Computed values

According to r2SCAN, quasi-harmonic to first order, KNbS2 in P63/mmc, hexagonal has a mean linear thermal expansion coefficient at 300 K from r2SCAN of 10.1 ppm/°C, a linear thermal expansivity α averaged from 300 K to 1000 K using the r2SCAN meta-GGA of 10.9 ppm/°C and a thermodynamic Gruneisen parameter γ_th at T = 300 K from the r2SCAN meta-GGA of 1.26.
According to r2SCAN with spin-orbit coupling, β-copper(I) tetraiodomercurate(II) in I-42m, tetragonal has a single-axis share of the spin texture at the conduction band minimum in r²SCAN of 50 %, a CBM spin splitting (r2SCAN) of 2 meV, a r2SCAN spin splitting at the valence band maximum of 3 meV, a r²SCAN valence-band split-off gap Δ_so of 0.369 eV and a r²SCAN linear spin-splitting constant α_CBM of 0.16 eV Å.